First-principles data

r²SCAN+rVV10//rev-vdW-DF2 gives gaseous CdBr2 in the saturated vapor over solid CdBr2 (layered structure, space group R-3m, 1 formula unit per primitive cell) (remark: the same calculation in rev-vdW-DF2 missed its lab check on differences between like compounds; melting and decomposition are ignored; the volume may be wrong, to judge by measurements) a mole fraction (at the temperature where the vapor pressure is 1 Torr) of 0.99. r²SCAN-D4//rev-vdW-DF2 predicts that gaseous Hf2(thd)2(OiPr)6 in the saturated vapor over solid Hf2(thd)2(OiPr)6 (molecular crystal, space group P-1, 1 formula unit per primitive cell, an ordered model of a disordered crystal) (remark: the same calculation in rev-vdW-DF2 missed its lab check on differences between like compounds; melting and decomposition are ignored; this method overstates metal-organics' vapor pressures, on average over tenfold; a very soft mode may overstate the entropy and pressure) has a mole fraction (at the temperature where the vapor pressure is 1 Torr) of 0.96. r²SCAN-D4//rev-vdW-DF2 gives gaseous Ag4(C10H17N2)4 in the saturated vapor over solid Ag4(C10H17N2)4 (C10H17N2 has SMILES CC1(C)CC2CC(C)(C)[N-]C2=N1) (molecular crystal, space group Fddd, 2 formula units per primitive cell, an ordered model of a disordered crystal) (remark: the same calculation in rev-vdW-DF2 missed its lab check on differences between like compounds; melting and decomposition are ignored; this method overstates metal-organics' vapor pressures, on average over tenfold) a mole fraction (at the temperature where the vapor pressure is 1 Torr) of 1. rev-vdW-DF2 gives gaseous TiC10H24N2O4 in the saturated vapor over solid Ti2(dmae)4(C2H4O2)2 (C2H4O2 has SMILES [O-]CC[O-]) (molecular crystal, space group P-1, 1 formula unit per primitive cell) (remark: this method missed its lab check on differences between like compounds; melting and decomposition are ignored; this method overstates metal-organics' vapor pressures, on average over tenfold; this functional's sublimation energies depend on the pseudopotentials) a mole fraction (at the temperature where the vapor pressure is 1 Torr) of 0.99. PBE0-D4//rev-vdW-DF2 gives gaseous RhC22H38N4 in the saturated vapor over solid Rh2(C11H19N2)4 (C11H19N2 has SMILES CC(C)(C)c1cc(C(C)(C)C)[n-]n1) (molecular crystal, space group C2/c, 2 formula units per primitive cell) (remark: the same calculation in rev-vdW-DF2 missed its lab check on differences between like compounds; melting and decomposition are ignored; this method overstates metal-organics' vapor pressures, on average over tenfold) a mole fraction (at the temperature where the vapor pressure is 1 Torr) of 2.6e-13. r²SCAN-D4//rev-vdW-DF2 predicts that gaseous In2(C4H7O3)2(Me)4 in the saturated vapor over solid In2(C4H7O3)2(Me)4 (C4H7O3 has SMILES COC(=O)C(C)[O-]) (molecular crystal, space group P21) (remark: the same calculation in rev-vdW-DF2 missed its lab check on differences between like compounds; melting and decomposition are ignored; this method overstates metal-organics' vapor pressures, on average over tenfold) has a mole fraction (at the temperature where the vapor pressure is 1 Torr) of 1. r²SCAN+rVV10//rev-vdW-DF2 gives gaseous Zn4(C5H9O2)4(Et)4 in the saturated vapor over solid Zn4(C5H9O2)4(Et)4 (C5H9O2 has SMILES [O-]CC1CCCO1) (molecular crystal, space group I41/a, 2 formula units per primitive cell) (remark: the same calculation in rev-vdW-DF2 missed its lab check on differences between like compounds; melting and decomposition are ignored) a mole fraction (at the temperature where the vapor pressure is 1 Torr) of 0.35. r²SCAN+rVV10//rev-vdW-DF2 predicts that gaseous In2(C4H11OSi)2(CH2SiMe3)4 in the saturated vapor over solid In2(C4H11OSi)2(CH2SiMe3)4 (C4H11OSi has SMILES C[Si](C)(C)C[O-], CH2SiMe3 has SMILES C[Si](C)(C)[CH2-]) (molecular crystal, space group P-1, 2 formula units per primitive cell, hypothetical packing copied from the Ga analogue) (remark: the same calculation in rev-vdW-DF2 missed its lab check on differences between like compounds; melting and decomposition are ignored; a very soft mode may overstate the entropy and pressure) has a mole fraction (at the temperature where the vapor pressure is 1 Torr) of 1.